| crystal | system | method | remark | net Cu growth per cycle (200 °C) [atoms/nm²] |
|---|---|---|---|---|
| thermal Cu ALD on Cu(111) using Cu(P(CH<sub>3</sub>)<sub>3</sub>)(acac) followed by N<sub>2</sub>O | doses: 10 Pa for 2 s then 100 Pa for 10 s, with 5 s purges, acac: acetylacetonate | a mean-field microkinetic model on r²SCAN+rVV10//rev-vdW-DF2 (worse than guessing on published processes) | this model missed its lab check; the model has no sink for the precursor's carbon, so any that stays limits growth; saturation is unsure, as dense layers rebuild the surface; self-limited growth, with solid C favoured; growth that counts as self-limited may still rise with the dose | 3.8 |